First-principles data

r2SCAN run on Al/Ta co-substituted Pca2₁ ZrO2 (Al on 6.25% of cation sites, Ta on 6.25% of cation sites), (001) film at -2% biaxial strain, one quasi-random Zr28Al2Ta2O64 cell, uniform polarization reversal with oxygen crossing the cation planes, through Pbcm (remark: not checked against measurements) finished: switching barrier = 119.9 meV per formula unit, energy of the reversed state relative to the start, with the dopants left in place = 1.2 meV per formula unit, spontaneous polarization (half the charge switched along c) = 71.2 μC/cm²
PBEsol on r2SCAN geometries run on AlMo3 [Pm-3n, cubic], scandium diffusing by the vacancy mechanism, on Mo's site, paired with a vacancy of Mo (remark: the same calculation in r2SCAN missed its lab check; an upper bound) finished: activation energy of diffusion at a fixed vacancy concentration = 3.19 eV
r2SCAN with semicore states run on amorphous In-Ga-Zn oxide (In:Ga:Zn = 5:1:6), O atom (bonded to 2 In and 2 Zn at 1.96 to 2.35 Å), defect-free, quenched sample 5 (remark: such values missed their lab check; a learned potential made the glass) finished: quadrupole coupling C_Q of ¹⁷O = 2.50 MHz
ωB97M-V/SMD//B3LYP-D4 with no outer waters run on monoanion [WO2(C3H4O3)(OH)(H2O)]⁻ in water solution, distorted octahedral, singlet, ligand bound by 1 alcohol O and 1 carboxyl O; ligand, in any protonation state: L-lactate finished: HOMO energy = -9.836 eV, LUMO energy (may be a diffuse state) = 0.861 eV, continuum solvation energy = -323.3 kJ/mol, dipole moment (about the center of mass) = 8.86 D
rev-vdW-DF2//r2SCAN+rVV10 run on initially bare Cu(100), after adsorbing 7.9 F per nm², removal of one surface atom as CuF(g), 1.01 nm² cell (remark: not checked against measurements; an upper bound) finished: removal energy (at the easiest site found, with any ligands taken from the surface) = 3.12 eV
r2SCAN run on Nb-doped Cu(111)/bcc Ta(110) coincidence interface, most stable site, one solute atom per 0.78 nm², matched at 14:10 surface cells, rotated by 10.2°, Ta strained by 3.1% and -2.7% (remark: an idealized interface, with no sites tried inside the Ta) finished: shortest Nb-Cu distance from the solute = 2.58 Å, shortest Nb-Ta distance from the solute = 2.63 Å, Bader charge of the Nb solute = 0.79 e, Hirshfeld magnetic moment of the Nb solute = 0.00 μB, Voronoi volume of the Nb solute = 14.1 Å³
r2SCAN+rVV10//rev-vdW-DF2 run on MoO2/Mo(111), 1.2 nm² cell (remark: not checked against measurements) finished: mean adsorption energy per adsorbate (negative if bound) (8.3 per nm²) = -6.57 eV, mean adsorption energy per adsorbate (negative if bound) (10.0 per nm²) = -6.32 eV, mean adsorption energy per adsorbate (negative if bound) (10.8 per nm²) = -6.18 eV, mean adsorption energy per adsorbate (negative if bound) (11.6 per nm²) = -5.90 eV
RPBE run on GaSb [F-43m], in shear on (111) along [1-10], other stresses relaxed finished: true shear stress (at 21% shear strain) = 3.71 GPa, true shear stress (at 24.5% shear strain) = 3.93 GPa, true shear stress (at 28% shear strain) = 3.94 GPa, true shear stress (at 31.5% shear strain) = 3.82 GPa
r2SCAN run on rutile-phase TiO2(110), bare, recoil ejection of Ti from the surface, kick along the outward normal to the Ti atom, which has 5 Ti-O bonds to the surface and lies 1.44 Å below the highest atom, 1.15 nm² cell at 0 K (remark: not checked against measurements; the free atom's calculated spin isn't the real one's) finished: frozen-atom removal energy (to take neutral Ti far away with every atom frozen) = 20.88 eV
r2SCAN run on zinc-blende ZnSe [F-43m, cubic], lithium at the zinc position, charge -1 finished: Bader charge of Se (mean over 4 atoms 2.5 Å from the defect's centre) = -0.89 e, Bader charge of Zn (mean over 12 atoms 4.0 Å from the defect's centre) = 0.80 e
optB88-vdW//rev-vdW-DF2 run on SiH3Cl* → SiH2Cl* + H* over Si-terminated CoSi2(111) in the presence of 1.8 PF3 per nm², 1.12 nm² cell (remark: not checked against measurements) finished: reaction energy (each species adsorbed separately) = -0.67 eV
r2SCAN+rVV10 run on Ge(001)-2x1:H, reaction H* + H* → H2(g) (recombinative desorption) at neighbouring atoms of two dimers in one row (Ge-H and Sn-H), 2.56 nm² cell (remark: not checked against measurements) finished: reaction energy (to the separated products) = 1.22 eV, reaction energy (to the adsorbed products, before desorption) = 1.15 eV, desorption energy of the gaseous product = 0.07 eV
rev-vdW-DF2 run on α-cristobalite SiO2(101) slab bearing 4.9 single silanols (≡Si-OH) per square nanometer of surface, band of the O-H stretch of hydrogen-bonded OH bonded to Ge (the higher in wavenumber of 2 such; one mode per cell) at the reacting site before the step Ge-O-H* + HfCl4 → Ge-O-HfCl3* + HCl (earlier: GeCl4 binds at O-H and loses Cl as HCl, then H2O replaces the grafted group's Cl with OH, releasing HCl (three times)), 1.6 nm² cell (remark: not checked against measurements) finished: infrared intensity (per cell, field normal to the surface) = 100 km/mol
HISS run on interstitial hydrogen near the interface between amorphous HfO2 and the underlying amorphous In2O3, 0.6 Å into the amorphous In2O3 from interface 1, bonded to 1 O at charge +1, bonded to 2 Hf + 1 In at charge -1 (remark: one site in one model; its depth differs with its charge; the same calculation in HSE06 missed its lab check) finished: effective correlation energy U (charge 0) = -4.84 eV
CCSD(T)//ωB97X-D3(BJ) run on gas-phase conversion of VOCl3 to VO(HCOO)Cl2 via protonolysis by HCOOH with release of HCl (remark: the same calculation in ωB97M-V missed its lab check on activation energies; its basis overbinds saddles with such heavy atoms, so the barrier is probably too low) finished: activation enthalpy at 298 K (from separated reactants, singlet path) = 28.6 kJ/mol
rev-vdW-DF2 run on reaction SiHCl3* → SiCl3* + H* on Si-terminated PtSi(011) (axes b < a < c) precovered with 3.8 CH2CHCH2 per nm², 1.58 nm² cell (remark: this method missed its lab check on clean surfaces' barriers; the barrier may be too high, as the path starts above the reactants' lowest state) finished: activation barrier from the adsorbed reactant = 0.98 eV, energy of the transition state relative to the gas-phase reactant = 0.54 eV